Computed values

the RPA on the bulk modulus (on r²SCAN's orbitals) run on tetragonal AuInTe2 (space group I-42m, #121) finished: bulk modulus in the random-phase approximation = 23 GPa
diffusion Monte Carlo on cohesion (with LDA's fixed nodes, against r²SCAN) run on Be2C (space group Fm-3m) finished: DMC correction to the cohesive energy = -0.30 eV per atom